DFT-LDA predicts that hexagonal TaMoS4 [No. 187] ((0001) in-plane biaxial strain of +1.5%) has a mean atomic volume of 17.9 Å^3/atom.
DFT (PBE) gives CsRbI8 [Pc] (+2% biaxial strain in the (001) plane) a mean atomic volume of 53.5 Å^3/atom.
PET-OMat-S+D3(BJ) (machine-learned potential) predicts that hexagonal ordered InSe0.5S0.5 [No. 186] has a mean atomic volume of 27.9 Å^3/atom.
DFT-LDA gives rhombohedral Hf2Zr2C3N [No. 160] (uniaxially strained by +3% along [0001]) a mean atomic volume of 12.3 Å^3/atom.
r2SCAN meta-GGA gives cubic ordered BaZr0.5Ti0.5O3 [No. 225] a mean atomic volume of 13.7 Å^3/atom.
MS2 gives tetragonal ThRu2Si2 [No. 139] a mean atomic volume of 16.9 Å^3/atom.
optB88-vdW predicts that MnZn3 [Pm-3m] (remark: doubtful) has a mean atomic volume of 13.5 Å^3/atom.
DFT (PBE) predicts that monoclinic ordered PtTeSe0.5S0.5 [No. 6] has a mean atomic volume of 22.7 Å^3/atom.